First-principles data

## AgGa2LiS4 (I-42m), Ga-site Ge, 1 in 8
PBEsol results
remark: doubtful
net spin moment of the cell: 0.110 μB
largest spin moment on one atom: 0.021 μB

## palmierite-type O8Sr3V2, vanadium-site Mo, 1 in 4
PBEsol results
net spin moment of the cell: 1 μB

## Cl3INV, Cl-site S (site 3 of 3) in a sheet, 8.33% S
LDA results
net spin moment of the cell: 1.002 μB
largest spin moment on one atom: 0.283 μB

## ilmenite-type ZnSiO3 (R-3), Co substituting for Zn, 1 in 8
r2SCAN+rVV10 results
net spin moment of the cell: 3 μB
largest spin moment on one atom: 2.600 μB

## cubic SrTiO3 (Pm-3m), Zn substituting for Ti, 1 in 8
r2SCAN results
remark: doubtful: the moment doesn't fit the electron count, so bands are partly filled on this k-mesh
net spin moment of the cell: 1.404 μB
largest spin moment on one atom: 0.158 μB

## zinc-blende ZnSe (F-43m), Pt substituting for Zn, 1 in 16
r2SCAN results
net spin moment of the cell: 2 μB
largest spin moment on one atom: 0.832 μB

## Sr2Mn2OSe2F2 (I4/mmm), Cl substituting for Se, 1 in 8
r2SCAN results
remark: doubtful
net spin moment of the cell: 0.000 μB
largest spin moment on one atom: 4.098 μB

## BaGa2B2O7 (Cmcm), neutral B vacancy, 24-atom cell
r2SCAN results
net spin moment of the cell: 3 μB
largest spin moment on one atom: 0.971 μB

## wurtzite-stannite Ag2HgS4Sn, Sn-site vanadium, 1 in 4
r2SCAN results
net spin moment of the cell: 1 μB
largest spin moment on one atom: 0.990 μB

## ilmenite-type O3TiZn, Zn-site Ni, 12.5% Ni
LDA results
net spin moment of the cell: 2.003 μB
largest spin moment on one atom: 1.473 μB

## benitoite-type BaO9Si4, Si-site Au (6-fold site), 1 in 8
PBEsol results
net spin moment of the cell: 1 μB
largest spin moment on one atom: 0.385 μB

## As4Ga6InP3 (R3m), Ga-site Fe (site 1 of 6), 1 in 18
r2SCAN results
net spin moment of the cell: 5 μB
largest spin moment on one atom: 3.606 μB

## AsCsH2O4 (Fdd2), O-site Cl (site 1 of 2), 1 in 16
LDA results
net spin moment of the cell: 1 μB
largest spin moment on one atom: 0.208 μB

## Ca2O3V (Immm), O-site N (site 1 of 2), 1 in 24
PBEsol results
net spin moment of the cell: 1 μB
largest spin moment on one atom: 2.105 μB

## Cl6CsNb (R-3m), Nb-site W, 1 in 4
r2SCAN results
net spin moment of the cell: 1 μB
largest spin moment on one atom: 0.680 μB

## delafossite AgInO2 (R-3m), Ag-site Re, 1 in 7
r2SCAN results
net spin moment of the cell: 4.074 μB

## As2Na5Rb (Immm), neutral Rb vacancy, 32-atom cell
TM results
remark: doubtful: the moment doesn't fit the electron count, so bands are partly filled on this k-mesh
net spin moment of the cell: 0.595 μB
largest spin moment on one atom: 0.055 μB

## tetragonal HfO2, Hf-site Fe, 12.5% Fe
r2SCAN results
net spin moment of the cell: 4 μB
largest spin moment on one atom: 3.333 μB

## LiAlO2 (I41/amd), Hg substituting for Al, 1 in 10
vdW-DF-cx results
net spin moment of the cell: 1 μB
largest spin moment on one atom: 0.223 μB

## Ge11Si2Sn3 (P3m1), neutral Sn vacancy (site 2 of 3), 48-atom cell
LDA results
remark: doubtful
net spin moment of the cell: 0.498 μB
largest spin moment on one atom: 0.049 μB

## Cd4MgS3Se2 (Cm), Cd-site Bi (next to 4 Se), 1 in 12
PBEsol results
remark: doubtful
net spin moment of the cell: 0.212 μB
largest spin moment on one atom: 0.032 μB

## CuSbTe (Pnma), Cu-site Fe, 1 in 8
PBEsol results
remark: doubtful: the moment doesn't fit the electron count, so bands are partly filled on this k-mesh
net spin moment of the cell: 2.67 μB
largest spin moment on one atom: 2.335 μB

## HgS3Zn2 (Cm), S-site Sb (next to 2 Hg and 2 Zn), 1 in 15
PBEsol results
remark: doubtful: it relaxed to a cell whose proportions differ from the given one's by over 8%
net spin moment of the cell: 0.857 μB
largest spin moment on one atom: 0.150 μB

## CCrHfN (Cm), neutral C vacancy, 32-atom cell
HSE06 results
remark: doubtful: the moment doesn't fit the electron count, so bands are partly filled on this k-mesh
net spin moment of the cell: 1 μB
largest spin moment on one atom: 3.125 μB